Calculated properties

We ran DFT-r2SCAN on In₄Al₃P₃As₄ in R3m (P = 4.5 GPa) and found that its lattice constant a is 4.043 Å, its lattice constant c is 69.55 Å, its density is 4.721 g/cm³, its mean distance to the nearest neighbour is 2.434 Å and its mean distance from the Al site to its 4 nearest neighbours is 2.422 Å.

When MoRu₂Al₆ in Fmmm (biaxially strained by +0.5% in the (001) plane) is calculated with DFT-r2SCAN, the lattice constant a is 4.507 Å, the lattice constant b is 8.498 Å, the lattice constant c is 13.44 Å, the density is 5.937 g/cm³, the mean distance to the nearest neighbour is 2.580 Å and the shortest distance from Mo to its first shell of neighbours is 2.630 Å.